First-principles data

At the transition-state theory on r2SCAN+rVV10 level, the reaction SiH2Cl* → SiHCl* + H* (decomposition of an adsorbed fragment; the group's H moves to a surface Si atom that is three or more bonds from its site, and its Si atom bonds to a surface Si atom that is two bonds from its site) at the two atoms of one dimer (Ge-SiH2Cl and Ge-Cl) on (001)-(2×1) surface of Si, clean away from the reaction site (periodic surface cell, 2.36 nm²) (remark: this method missed its lab check on barriers; a lower path may exist; may be too high, as neighbouring dimers tilt alike at a saddle; other bonds change too; the reference surface relaxed to a lower form) shows a common logarithm of the reaction rate constant over the barrier (s⁻¹) at T = 400 °C of 1.8, a common logarithm of the reaction rate constant over the barrier (s⁻¹) at T = 600 °C of 4.2, a common logarithm of the reaction rate constant over the barrier (s⁻¹) at T = 800 °C of 5.8 and a common logarithm of the reaction rate constant over the barrier (s⁻¹) at T = 1000 °C of 6.8.